* CsRbPbS3 (P-1): DFT (r2SCAN) atomic volume 36.1 Å³/atom
* antifluorite Na$_{2}$O: hybrid DFT (HSE06) calculated E$_{g}$ 3.59 eV
* CaYPt$_{2}$ (#123): DFT (r2SCAN) mass per unit volume 10.19 g/cm³, formation energy ΔE$_{cp}$ relative to the most competing phases 27 meV atom⁻¹, cohesion energy 5.54 eV atom⁻¹, density of states at the Fermi energy 0.40 per eV per atom
* Sr$_{7}$Sn$_{10}$As$_{12}$ (#2): r²SCAN+rVV10 bulk elastic modulus 47 GPa
* CsRbSn$_{2}$P$_{2}$(20$\bar{1}$) (#11): DFT (r2SCAN) surface energy per unit area 0.24 J/m²
* Sc$_{2}$SbSe (#62): DFT (r2SCAN) mass per unit volume 5.16 g/cm³, formation energy ΔE$_{cp}$ relative to the most competing phases -15 meV atom⁻¹, cohesion energy 4.78 eV atom⁻¹, density of states at the Fermi energy 0.43 per eV per atom
* TiSi2O6 (C2): hybrid DFT (HSE06) enthalpy of formation -2.99 eV atom⁻¹
* CaBe$_{2}$(NH$_{3}$)$_{2}$F$_{6}$ (#147): r²SCAN+rVV10 enthalpy of formation -2.21 eV atom⁻¹